First-principles data

crystal & space group & functional & E$_{mix}$ (ref. TiRu and TaRu, both Pm$\bar{3}$m) [meV/atom] & density of states within about 0.4 eV of the Fermi energy [states/eV per atom] \\
\hline
cubic TaTi$_{3}$Ru$_{4}$ & #229 & r2SCAN & -31.91 & 0.587 \\